First-principles data

| crystal | method | remark | E_f [CH4(g)/H2O(g)/H2(g) reference] [eV] |
|---|---|---|---|
| Ru(0001) with adsorbed CCHCHCCCH2CH2CO | optB88-vdW//rev-vdW-DF2 | the same calculation in rev-vdW-DF2 missed its lab check | 7.10 |